Computed values

Task: estimate the DFT-r2SCAN result for LaBaLiS3 in Pnma, orthorhombic.
Answer: formation energy -2.3 eV/atom

Task: estimate the DFT-r2SCAN result for ZnPtPd6 in Fm-3m, cubic.
Answer: formation energy -0.2 eV/atom

Q: What does r2SCAN+rVV10 give for NpCaNa2Te4 in P2/m, monoclinic?
A: The formation energy is -1.3 eV/atom.

Q: What does DFT-r2SCAN give for Ag2SrF11 in I4/mcm, tetragonal?
A: The formation energy is -1.6 eV/atom.

Q: What does r2SCAN+U+rVV10 give for MnHCl4 in C2/c, monoclinic?
A: The formation energy is -1.0 eV/atom.

Q: What does DFT-r2SCAN give for RhSc4Ge8 in Pmm2, orthorhombic?
A: The formation energy is -0.6 eV/atom.

Q: What does DFT-r2SCAN give for K3GeF7 in P4/mbm, tetragonal?
A: The formation energy is -3.0 eV/atom.

Task: estimate the DFT-r2SCAN result for CaGeSeO6 in P-31c, trigonal.
Answer: formation energy -1.7 eV/atom

Task: estimate the r2SCAN+rVV10 result for Fr2Cl13 in P-1.
Answer: formation energy -0.7 eV/atom

Q: What does r2SCAN+U give for NpTl2CsBr6 in P21/c, monoclinic?
A: The formation energy is -1.6 eV/atom.

Q: What does DFT-r2SCAN give for Mn2CrV8 in C2/m, monoclinic?
A: The formation energy is 0.0 eV/atom.

Task: estimate the r2SCAN+U result for NH5VBP2O9 in P21/c, monoclinic.
Answer: formation energy -1.9 eV/atom

Task: estimate the DFT-r2SCAN result for Sr2Pd15Au2 in R-3m.
Answer: formation energy -0.2 eV/atom

Q: What does DFT-r2SCAN give for Na2Cs2B10O17 in C2/c, monoclinic?
A: The formation energy is -2.6 eV/atom.

Task: estimate the r2SCAN+U result for ReCrRbO6 in C2, monoclinic.
Answer: formation energy -1.9 eV/atom

Q: What does DFT-r2SCAN give for Ba5GaIr2O11 in Pnma?
A: The formation energy is -2.2 eV/atom.

Q: What does DFT-r2SCAN give for PtNiZr2 in P21/m, monoclinic?
A: The formation energy is -0.8 eV/atom.

Q: What does DFT-r2SCAN give for Co2ZrSiB in I4mm, tetragonal?
A: The formation energy is -0.6 eV/atom.

Task: estimate the r2SCAN+rVV10 result for NpLiCs2Br6 in Fm-3m, cubic.
Answer: formation energy -2.0 eV/atom

Task: estimate the DFT-r2SCAN result for InNi5Te in P4/mmm, tetragonal.
Answer: formation energy 0.0 eV/atom

Task: estimate the DFT-r2SCAN result for SnCu3S4 in P-43m, cubic.
Answer: formation energy -0.4 eV/atom

Q: What does r2SCAN+rVV10 give for AlTlI4 in P21/c, monoclinic?
A: The formation energy is -0.8 eV/atom.

Task: estimate the DFT-r2SCAN result for NpScMg2N4 in P2/m, monoclinic.
Answer: formation energy -1.5 eV/atom

Q: What does DFT-r2SCAN give for Pt8Ba2As in Amm2, orthorhombic?
A: The formation energy is -0.7 eV/atom.

Task: estimate the DFT-r2SCAN result for Cu2Rh4B3 in Amm2, orthorhombic.
Answer: formation energy -0.3 eV/atom

Q: What does DFT-r2SCAN give for AgV4Se8 in F-43m?
A: The formation energy is -0.8 eV/atom.

Q: What does DFT-r2SCAN give for Ra3PbO4 in C2/m?
A: The formation energy is -2.3 eV/atom.

Task: estimate the r2SCAN+rVV10 result for ordered Rb0.5Li0.5BeBr3 in R-3, rhombohedral.
Answer: formation energy -1.4 eV/atom

Q: What does DFT-r2SCAN give for Ga2Rh4Sr3 in C2/m, monoclinic?
A: The formation energy is -0.5 eV/atom.

Task: estimate the DFT-r2SCAN result for Ni3CuSe4 in P-4m2, tetragonal.
Answer: formation energy -0.2 eV/atom

Q: What does DFT-r2SCAN give for AcLa2O4Br in P4/mmm, tetragonal?
A: The formation energy is -3.5 eV/atom.

Q: What does DFT-r2SCAN give for Ca2MnPd9 in P4/mmm?
A: The formation energy is -0.5 eV/atom.